CuGaAl6 (P4/mmm) was studied in r2SCAN, where its N_3d(E_F) of Cu in states/(eV·Cu atom) equals 0.14, its N_4s(E_F) of Ga in states/(eV·Ga atom) equals 0.083, its N_4p(E_F) of Ga in states/(eV·Ga atom) equals 0.33 and its N_3p(E_F) of Al in states/(eV·Al atom) equals 0.25.
Within r2SCAN, OsHo₂Ge₂ (C2/m) is found to have an electron occupation of the 4p subshell per germanium atom of 2.9 and an occupied Ge 4p band center relative to the Fermi level of -3.37 eV.
C4H10CaN8O6 (P-1) was studied in r2SCAN+rVV10 shifted to the HSE06 gap, where its theoretical absorption onset energy minus bandgap equals 0.06 eV, its direct optical absorption onset E_onset at 10 μm⁻¹ equals 3.20 eV, its α_dir(589 nm) equals 0.00 per μm and its limiting efficiency of a 0.5-micrometre-thick solar cell based on the direct absorption spectrum equals 5.3 %.
Within r2SCAN, AlPdBa (P2₁3) is found to have a mean atoms-in-molecules (AIM) charge on Ba of 1.22 e, a mean atoms-in-molecules (AIM) charge on Pd of -2.23 e and a mean atoms-in-molecules (AIM) charge on Al of 1.02 e.
InTbBa₂S₅ (Cmc2₁) was studied in HSE06 (remark: 4f levels left out), where its theoretical smallest valence-to-conduction band separation at the same k-point equals 2.70 eV.
Within r2SCAN, La3Rh2PtSn3 (P-62m) is found to have a Re(ε) at 633 nm of 6.3 and an imaginary relative permittivity (2nk) at 633 nm of 22.
C₄H₆CdO₆ (P1̄) was studied in r2SCAN+rVV10, where its DOS effective mass m*_DOS (holes) equals 10 m_e, its N_V (300 K) equals 8.1e+20 cm⁻³ and its energy offset between the first and second valence bands equals 0.02 eV.
C₁₈H₂₀CuN₄O₆ (P1̄) was studied in r2SCAN+rVV10 shifted to the HSE06 gap, where its refractive index n at 31° from [010] (λ = 589 nm) equals 1.56, its index of refraction at 589 nm for light polarized 32° from the c-axis equals 1.76 and its real part of the refractive index at 589 nm with the electric field 45° off the a axis equals 2.00.
Within r2SCAN, Pt₂CoFe (I4/mmm) is found to have a heat of formation of -0.3 eV atom⁻¹.
SnZnV₄C₂ (P6̄m2) was studied in r2SCAN, where its mean Bader atomic volume of vanadium equals 9.8 Å^3, its mean Bader atomic volume of zinc equals 18.2 Å^3, its mean Bader atomic volume of tin equals 21.8 Å^3 and its mean Bader atomic volume of carbon equals 11.1 Å^3.
IrNa₃H₆ (Pnma) was studied in r2SCAN shifted to the HSE06 gap+SOC, where its static refractive index n(0) equals 1.80, its ion-clamped dielectric constant equals 3.22, its real part of the complex refractive index at 589 nm equals 1.84, its long-wavelength birefringence equals 0.019, its birefringence at 589 nm equals 0.023 and its Abbe number (ν_d) equals 28.
BiF5 (I4/m) was studied in r2SCAN+rVV10, where its ab-plane hole mass equals 9.2 m_e and its effective hole mass along the crystallographic c axis equals 20 m_e.